Compound, Symmetry, Functional, Result
Y5Pd4Cu, P4/mmm, r²SCAN, Y 4d contribution to N(EF) in states per eV per Y atom 0.72; Pd 4d contribution to N(EF) in states per eV per Pd atom 0.19; Cu 3d contribution to N(EF) in states per eV per Cu atom 0.11
orthorhombic V4Mn3Ni, Pmmm, r²SCAN, E_form -0.16 eV atom⁻¹
triclinic CaPa(PO4)2, P-1, r²SCAN, magnitude of the spin contribution to the protactinium magnetic moment in the presence of SOC 0.77 Bohr magnetons; net spin magnetisation including spin-orbit coupling 0.93 μB per formula unit
La8Ru2Zn, C2/m, r²SCAN, mean atomic volume 33.5 A^3/atom
trigonal Ba3HfSn2O9, P-3m1, r2SCAN+SOC, spin splitting of the valence band 0.00 meV; α (VB spin splitting) 0.00 eV Å; spin-orbit-induced spin splitting in the conduction band 0.00 meV; conduction band spin splitting parameter αc 0.00 eV Å
monoclinic CrWO4, Pc, r2SCAN+U shifted to the HSE06 gap, calculated E_onset − Eg 0.33 eV; direct-transition absorption onset at α = 10 × 10⁴ cm⁻¹ 1.36 eV; optical absorption coefficient for vertical transitions at a wavelength of 589 nm 6.5 per μm; ideal solar cell efficiency for a 0.5 μm thick absorber with direct absorption only 18.8 %
monoclinic Mg4NiIn, C2/c, r²SCAN, imaginary part of the dielectric constant due to interband transitions at 3 eV 9.3; imaginary part of the dielectric constant due to interband transitions at 5 eV 2.1
tetragonal V5Cr4Zn, P4/mmm, r²SCAN, net magnetic moment μ 0.00 Bohr magnetons per atom
monoclinic TlGeVTe3, P21/m, HSE06, calculated lowest direct bandgap 0.38 eV
hexagonal SrGa2P2, P63/mmc, HSE06, calculated E_gap 0.65 eV
ZrV4Ru5, P4/mmm, r²SCAN, number of electrons in occupied 4d states per Zr atom 3.1; normalized first moment of the occupied Zr 4d projected density of states about EF -1.99 eV; number of electrons in occupied 3d states per V atom 3.8; normalized first moment of the occupied V 3d projected density of states about EF -2.87 eV; number of electrons in occupied 4d states per Ru atom 7.3; normalized first moment of the occupied Ru 4d projected density of states about EF -3.35 eV
C13H8CuN7S, P21/m, r2SCAN+rVV10, EFG Vzz (Cu) -4.15 ×10²¹ V/m²; asymmetry parameter of the electric field gradient at Cu 0.62; Cu NQCC (absolute value) 22.1 MHz; highest Cu NQR frequency 11.7 MHz; EFG Vzz (S) 21.5 ×10²¹ V/m²; asymmetry parameter of the electric field gradient at S 0.21
monoclinic Cu6Au2Al, C2/m, r²SCAN, N(EF) with SOC 0.26 per eV per atom
tetragonal LuOBr (lutetium oxide bromide), P4/nmm, r2SCAN+rVV10 shifted to the HSE06 gap, direct-transition absorption onset at α = 1 × 10⁴ cm⁻¹ 5.85 eV; calculated E_onset − Eg 0.35 eV; direct-transition absorption onset at α = 10 × 10⁴ cm⁻¹ 6.32 eV; optical absorption coefficient for vertical transitions at a wavelength of 589 nm 0.00 per μm; ideal solar cell efficiency for a 0.5 μm thick absorber with direct absorption only 0.0 %
Ag2PdF8, C2/m, r²SCAN, electron mass 16° off the ab-plane normal 3.4 mₑ; electron mass parallel to the b-axis 3.7 mₑ; electron effective mass in a direction tilted 16 degrees from the a axis 7.2 mₑ
monoclinic C10H14N2NiO6, P21, r2SCAN+rVV10, shear elastic modulus 11.6 GPa; elastic modulus 29.6 GPa; Poisson ratio (ν) 0.28; density 1.66 g cm⁻³; bulk modulus of elasticity 20.3 GPa; A^U 3.1